Calculated properties

Formula  Space group  Case  lab value  Theory  Remark  Result
bismuth tantalate  I41/amd  (1 1 0) surface, slab thickness = 7.9 Å  -  GGA-PBEsol  -  average distance from each atom to its closest neighbor 1.933 Å; vertical distance between the film's topmost and bottommost nuclei 7.225 Å; closest atom–atom distance 1.843 Å
Mg3Sn  P63/mmc  (0001) surface, 10.3 Å film  -  r²SCAN+SOC  -  electronic density of states near the Fermi level (within about 0.2 eV) 0.366 states/eV per atom
Ni  Fm-3m  (001) surface, 8.8 Å film  work function 5.22 eV ((001) face)  vdW-DF-cx  -  work function Φ 5.08 eV
Ti7Nb3Si6  P-62m  Hf substituting for Ti (15-fold site), 1 in 14  -  r²SCAN  -  substitution energy -0.17 eV
Bi2Te2Se  R-3m  sheet, 2 layers  -  r²SCAN+D3(BJ)  -  ionization potential (IP) 5.22 eV
BiSbTe3  C2/m  nanosheet, thickness of 2 layers  -  HSE06@PBE  -  CBM depth below vacuum 4.16 eV
CdZnAl2Ga2O8  C2/m  -  -  HSE06@PBE  -  computed band gap Eg 3.25 eV
β-cobalt aluminide  -  ruthenium replacing aluminum, 1 in every 16 substituted  -  GGA-PBEsol  -  electronic density of states near the Fermi level (within about 0.4 eV) 0.575 states/eV per atom; spin polarization near EF 12.86 %; M_tot per cell 6.066 μ_B; largest local spin magnetic moment μ_spin 1.407 μ_B
Pt4Se7Te  -  sulfur replacing selenium (site 4 of 7) in a sheet, 1 in every 14 substituted  -  GGA-PBEsol  -  length of lattice vector a 3.751 Å; b lattice parameter 6.496 Å; geometric thickness (center to center of the outermost atoms) 7.753 Å; average nearest-neighbor distance at the 3-coordinate dopant site 2.406 Å; relative variation of the area per atom -0.708 %
MoSiC2  P-4m2  P substituting for Mo, 1 in 8  -  GGA-PBE  -  substitution energy -0.72 eV
ScIn2AlN4 (scandium indium aluminum nitride)  Pmmm  -  -  MACE-MPA-0 (machine-learned potential)  -  average volume per atom 11.6 Å^3/atom
Si2SnGe  P-4m2  -  -  GGA-PBE  -  length of lattice vector a 4.122 Å; unit cell dimension c 5.856 Å
MgZn3O4 (magnesium zinc oxide)  Pm-3m  neutral zinc-on-magnesium antisite, relative to the pure elements, supercell of 32 atoms  -  PBEsol+D3  doubtful: it includes the strain energy of another functional's geometry  energy of formation 2.94 eV
alpha-mercuric iodide  P42/nmc  -  HgI2 (phase not stated): electron mass 0.37 m_e (single crystal, in the basal plane, 1.2 K, cyclotron resonance)  DFT-LDA  -  average electron effective mass 0.19 mₑ
diiron silicide  I4/mmm  antimony replacing silicon, 1 in every 9 substituted  -  r²SCAN+rVV10  doubtful: it includes the strain energy of another functional's geometry  substitution energy -0.01 eV
Sn3Ge2 (tin germanide)  P4/mbm  (1 0 0) surface, slab thickness = 12.0 Å  -  GGA-PBE  -  average distance from each atom to its closest neighbor 2.923 Å; vertical distance between the film's topmost and bottommost nuclei 10.25 Å; closest atom–atom distance 2.795 Å